First-principles data

C6H3ClN3S2Se2 (P212121, #19) by r²SCAN+rVV10 → average partial charge on carbon by Bader partitioning 0.39 e, average partial charge on hydrogen by Bader partitioning 0.06 e, average partial charge on nitrogen by Bader partitioning -1.34 e, average partial charge on selenium by Bader partitioning 0.34 e, average partial charge on sulfur by Bader partitioning 0.51 e, average partial charge on chlorine by Bader partitioning -0.22 e
C11H7ClFN3O (P-1, #2) by r²SCAN+rVV10 → first-neighbor distance r(H–N) 1.02 Å, first-neighbor distance r(C–H) 1.08 Å, first-neighbor distance r(C–O) 1.23 Å, first-neighbor distance r(C–N) 1.32 Å, closest N–N contact distance 1.32 Å, first-neighbor distance r(C–F) 1.35 Å
NaLi2VS4 (I-42m) by DFT-r2SCAN → avg. Bader vol. (Na) 10.6 Å^3, avg. Bader vol. (Li) 3.8 Å^3, avg. Bader vol. (V) 9.7 Å^3, avg. Bader vol. (S) 36.7 Å^3
SrBe2Si2O7 (Pmn21, #31) by DFT-r2SCAN → EFG V_zz (Sr) -2.69 ×10²¹ V/m², η_Q(Sr) 0.48, absolute value of eQV_zz/h at the strontium nucleus 19.9 MHz, highest NQR transition frequency for Sr 3.25 MHz, EFG V_zz (Be) -0.22 ×10²¹ V/m², η_Q(Be) 0.35
Mn2FeIr9 (P4/mmm) by DFT-r2SCAN → incompressibility 292 GPa
ordered Ba0.5Sr0.5Pt (Amm2, #38) by DFT-r2SCAN → ε″ (interband, 3 eV) 13, ε″ (interband, 5 eV) 5.9
Mg7Si2O8(OH)6 (P63) by DFT-r2SCAN → average electron effective mass 0.43 m₀
Nb5RuIr4 (P4/mmm, #123) by DFT-r2SCAN → incompressibility 267 GPa
ordered Hf0.8Zr0.2Rh (P4/mmm, #123) by DFT-r2SCAN (remark: elastically unstable) → density 12.6 g cm⁻³
YScN2 (R-3m, #166) by r²SCAN+SOC → SOC-induced valence-band spin splitting 0.00 meV, linear-in-k valence-band spin-splitting parameter 0.00 eV Å, conduction-band spin splitting 0.00 meV, conduction-band spin-splitting coefficient α 0.00 eV Å
LaCo4Cu (P-6m2, #187) by DFT-r2SCAN → absolute value of eQV_zz/h at the copper nucleus 28.2 MHz, highest NQR transition frequency for Cu 14.1 MHz
Na2CeBr6 (R-3, #148) by r²SCAN+rVV10 shifted to the HSE06 gap → zero-frequency electronic refractive index 1.90, optical dielectric constant 3.60, refractive index n (λ = 589 nm) 2.01, optical birefringence (λ → ∞) 0.018, Δn(589 nm) 0.023, lowest photon energy with direct absorption coefficient α_dir ≥ 1 μm⁻¹ 2.92 eV
Sc3Ni2IrAl3 (P-62m) by DFT-r2SCAN → Fermi-level DOS including spin-orbit effects 0.78 per eV per atom, cohesive energy per atom with spin-orbit coupling (SOC) 4.98 eV per atom
Ba2Mg3Ga2 (C2/m) by DFT-r2SCAN (remark: metallic, and in good metals electrons carry most of the heat) → ratio of bulk modulus to shear modulus 1.60, longitudinal sound velocity 3.74 km s⁻¹, transverse acoustic velocity 2.18 km s⁻¹, Debye velocity 2.42 km s⁻¹, Θ_D 232 K, minimum lattice thermal conductivity 0.47 W m-1 K-1
MgNiSnO(PO4)2 (Pnma, #62), 119Sn Mössbauer spectrum by DFT-r2SCAN → δ_IS (Sn, rel. to CaSnO3 or SnO2) -0.01 mm/s, quadrupole splitting ΔE_Q of Sn 1.02 mm/s, EFG V_zz (Sn) -10.7 ×10²¹ V/m², η_Q(Sn) 0.96
Sc2TiN3 (I4/mmm) by DFT-r2SCAN → density of electronic states at ε_F 0.23 per eV per atom